Calculated properties

Al (No. 225), (111) cleavage through a layer of substitutional Ta on Al sites, 3.63 Ta atoms/nm² (1 per 4 primitive surface cells), charge-neutral supercell, cleaved between atomic layers 2.30 Å apart / r²SCAN (remark: this method missed its lab check) / segregation energy per Ta atom from the bulk to the relaxed fracture surface (negative for an embrittler) 0.39 eV / relaxed (W_sep − W_sep,pure)/W_sep,pure 12.0 %